First-principles data

When H interstitial in 1:1:1 (In:Ga:Mg) amorphous In-Ga-Mg oxide is calculated with DD-PBE0 (remark: a learned potential made the glass; the activation energy is too high, to judge by measurements on In-Ga-Zn oxides), the standard deviation over samples of the long-range migration barrier from the deepest site, charge +1 is 0.30 eV.